## orthorhombic MnCo₅Ga₆ in Cmmm, No. 65
r2SCAN results
remark: doubtful
formation energy: -0.17 eV per atom

## orthorhombic Ga₂BiSbO₈ in Immm, No. 71
r2SCAN results
formation energy: -1.61 eV per atom